We ran HSE06 on the monoclinic Fe$_{2}$Sr$_{2}$LiN$_{3}$ (110) surface (space group C2/c) (FeN-terminated, with Sr beneath, from the bulk band edges) and found that its IP is 3.05 eV.
When the tetragonal Ga$_{2}$ZnGeN$_{4}$ (101) surface (space group I$\bar{4}$2m) (terminated by half a plane of Zn, with N beneath, from the bulk band edges) is calculated with r²SCAN, the IP is 6.01 eV.
We ran r²SCAN+U on the monoclinic CrSbP$_{2}$O$_{8}$ (010) surface (space group P2$_{1}$/m) (terminated by 2 O, with CrSbP$_{2}$O$_{4}$ beneath, from the bulk band edges) and found that its IP is 7.60 eV.
When the orthorhombic C$_{3}$H$_{10}$N$_{2}$TeZn (001) surface (space group Pbcm) (H-terminated, with H and N beneath, from the bulk band edges) is calculated with HSE06, the IP is 4.61 eV.